DFT results

Task: estimate the PBEsol on r2SCAN+rVV10 geometries result for a free-standing (001) slab of antipolar orthorhombic (Pbca) ZrO2 with 6 cation layers (indexed on a 10.1 × 5.3 × 5.1 Å cell, bare, doped with 2 Al for Zr and 1 O vacancy per 53 Å² cell, dopants in the second cation layer) (remark: not checked against measurements; includes a lasting rearrangement of the host).
Answer: solution energy (taking up corundum and giving off monoclinic ZrO2) 0.507 eV per Al and change on doping in the vacuum-level step (face near the dopants minus far face) 1.02 eV

Task: estimate the r2SCAN result for a Ga atom (bonded to 4 O at 1.84 to 1.91 Å) (the higher in coupling of 2 such) in a-InGaO (In:Ga = 1:5) (defect-free, quenched sample 8) (remark: such values missed their lab check; a learned potential made the glass).
Answer: quadrupole coupling C_Q of ⁷¹Ga 17.3 MHz and field-gradient asymmetry η 0.57

Task: estimate the r2SCAN+rVV10 result for Hf0.5Zr0.5O2:Sc (Pca2₁, 12.5% cation-site substitution, 3.12% of O sites vacant for charge balance) ((001) film at +2% biaxial strain, one quasi-random Hf14Zr14Sc4O62 cell, uniform polarization reversal with oxygen crossing the cation planes, through Pbcm) (remark: this method missed its lab check; real films switch at far lower fields).
Answer: intrinsic coercive field from the path's steepest slope (forward) 18.5 MV/cm and intrinsic coercive field from the path's steepest slope (backward) 17.8 MV/cm

Q: What does RPBE//rev-vdW-DF2 give for PtF5* → PtF4* + F* on Pt(111)?
A: The activation barrier from the adsorbed reactant is 0.59 eV.

Task: estimate the LAK on r2SCAN geometries result for an O atom (bonded to 3 Ga; 3.43 Å from the defect) at interstitial H (charge +1; as a hydroxyl; nearest metals Ga at 2.4 Å, Ga at 2.4 Å, Ga at 2.8 Å, Zn at 2.9 Å and Ga at 3.0 Å) in amorphous In-Ga-Zn oxide (In:Ga:Zn = 1:4:1) (remark: such values missed their lab check; a learned potential made the glass).
Answer: quadrupole coupling C_Q of ¹⁷O 2.58 MHz

Q: What does r2SCAN+rVV10 give for a surface Hf atom (bonded to 5 O, and to F of the adsorbate; 4.0 Å below the adsorbate-free surface's top heavy atom) beside reacted XeF2 (split into Xe (with no bond to the surface) and 2 × F (on Hf)) on amorphous HfO2 with 6.7 F per nm² (coverage 0.84 per nm²) (remark: one small patch, and a learned potential made the glass; the surface is metastable, as it has a lower form; other products may be lower)?
A: The shortest bond length Hf-O is 1.97 Å, the longest bond length Hf-O is 2.17 Å and the bond length Hf-F (to the adsorbate) is 2.08 Å.

Q: What does harmonic transition-state theory on optB88-vdW//rev-vdW-DF2 give for N2H4* → 2 NH2* on CO-precovered Rh(111) (9.9 CO/nm²) (1.01 nm² cell) (remark: the same calculation in rev-vdW-DF2 missed its lab check on clean surfaces' barriers; any barrier to entering the layer is left out)?
A: The log10 of the reaction probability per collision from the gas (300 °C, if the layer doesn't block it) is 0.0.

Task: estimate the HSE06 result for a N–Ca defect pair (N(O)–Ca(Y)) in cubic yttria (Ia-3) (charge +1, spin 1/2, on the Y site with 6 O at a mean 2.28 Å, about C1 symmetry, nucleus: O with 4 Y at 2.27 to 2.33 Å, 2.89 Å from the atom with the most spin).
Answer: net p spin on the atom (in its PAW sphere) 0.015 electrons

Task: estimate the r2SCAN+rVV10 result for the reaction O-H* + SiMe2Cl2 → O-SiMe2Cl* + HCl (first ligand exchange) on (101) surface of α-cristobalite SiO2 with 4.9 Q³ silanols per nm² (1.63 nm² cell).
Answer: H-Cl distance at the transition state (a bond that the reaction forms) 2.42 Å, Si-O distance at the transition state (a bond that the reaction forms) 2.05 Å, O-H distance at the transition state (a bond that the reaction breaks) 0.98 Å and Si-Cl distance at the transition state (a bond that the reaction breaks) 2.25 Å

Q: What does rev-vdW-DF2//r2SCAN+rVV10 give for the removal of one surface atom as IrBr(g) on initially clean Ir(100) after adsorption of 13.6 Br atoms per nm² (1.18 nm² cell) (remark: not checked against measurements; a rebuilt layer, which a real surface needn't reach; an upper bound)?
A: The removal energy (at the easiest site found, with any ligands taken from the surface) is 5.73 eV.

Task: estimate the rev-vdW-DF2 result for Ni(Me-amd)2 adsorbed on Ni/Si-terminated NiSi(111) precovered with 7.8 Ni per nm² (1.54 nm² cell, Me-amd: N,N'-dimethylacetamidinate) (remark: the surface itself rearranges).
Answer: shortest bond from adsorbate Ni to surface Si 2.26 Å, shortest bond from adsorbate Ni to surface Ni 2.34 Å, shortest bond from adsorbate N to surface Ni 1.93 Å, shortest bond from adsorbate N to surface Si 1.83 Å, longest Ni-N bond length within the adsorbate 2.06 Å and longest C-N bond length within the adsorbate 1.48 Å

Task: estimate the r2SCAN result for an O atom (bonded to 1 In and 2 Ga; 3.03 Å from the defect) at an O vacancy holding one H (charge +1; as H on metal; the missing O was bonded to 2 Ga and 1 Zn; nearest metals Ga at 1.7 Å, Zn at 2.1 Å, Ga at 2.4 Å, Zn at 3.5 Å and Zn at 3.6 Å) in a-InGaZnO (In:Ga:Zn = 1:1:2) (remark: not checked against measurements; a learned potential made the glass; without the cell's charged background, about 0.2 eV higher per unit of positive charge; with the core hole its sign may differ).
Answer: initial-state O 1s binding-energy shift (relative to its element's mean in the defect-free film) 0.53 eV and initial-state O 1s binding-energy shift (relative to the same atom without the defect) 0.06 eV

Q: What does r2SCAN+rVV10//rev-vdW-DF2 give for SiH3 adsorbed on Ru(0001) precovered with 1.3 hfac per nm² (1.59 nm² cell, hfac: hexafluoroacetylacetonate) (remark: the same calculation in rev-vdW-DF2 missed its lab check on clean surfaces)?
A: The formation energy (against SiH4(g) and H2(g)) is -3.00 eV.

Task: estimate the r2SCAN+rVV10 on rescaled rev-vdW-DF2 geometries result for the TiSi(210) slab with one S atom substituted at the Si site 3.4 Å below its Si/Ti-terminated surface (axes b < c < a) (remark: the same calculation in rev-vdW-DF2 missed its lab check on pure metals).
Answer: substitution energy (S taken from gaseous H2S minus H2, Si returned to solid Si) 0.13 eV and segregation energy (from the like site 5.0 Å deep, negative if this site is favored) -0.09 eV

Q: What does DD-PBE0 on HSE06 geometries give for Bi on Si's site next to S on Si's site in diamond cubic Si (Fd-3m) (charge 0, spin 1/2, about Cs symmetry, nucleus: Si with 4 Si at 2.36 to 2.37 Å, 5.87 Å from the atom with the most spin, mean of 2 alike) (remark: probably depends on the cell's size)?
A: The net spin on the atom (in its Voronoi cell) is 0.008 electrons.

Q: What does optB88-vdW//rev-vdW-DF2 give for H loss from cyclic CH2CH2CH2CH2CH2* to cyclic CH2CH2CH2CH2CH* and adsorbed H on Al-terminated Ni2Al3(10-11) (remark: not checked against measurements)?
A: The reaction energy (each species adsorbed separately) is -0.52 eV.